hydroxylated monoclinic ZrO2(-111), with 4.5 bridging OH per nm², surface Zr atom (bonded to 6 O, and to C of the adsorbate; 1.2 Å below the adsorbate-free surface's top heavy atom) beside intact adsorbed 1,3-dimethylimidazol-2-ylidene, coverage 0.75 per nm² | r2SCAN on r2SCAN+rVV10 geometries (remark: a bond of the surface opens) | Bader charge on Zr in the ground state 2.65 e | Zr Bader charge (core-hole state, incl. hole charge) 2.66 e